First-principles data

MAX-phase Nb$_2$GaC, N replacing C (N$_{\mathrm{C}}$), 1 in every 8 substituted | r2SCAN-L (remark: doubtful: it includes the strain energy of another functional's geometry) | substitution energy: -0.71 eV